Simulation summary

trigonal LaMn2O6 in P-31m | DFT-r2SCAN | epitaxial strain on Ni(111) (best simple symmetry-preserving lattice match) 0.1 %
trigonal LaMnFeO6 in P312 | DFT-r2SCAN | epitaxial strain on Ni(111) (best simple symmetry-preserving lattice match) 0.2 %